First-principles data

Compound, Symmetry, System, Method, "r_min(Er–O), charge state q = +1 [Å]", "off-center distance of the Er dopant, charge state +1 [Å]"
orthorhombic MgZnO2, Pmc2_1, "substitutional erbium on the magnesium site, ordered alloy", DD-RSH-CAM, 2.11, 0.08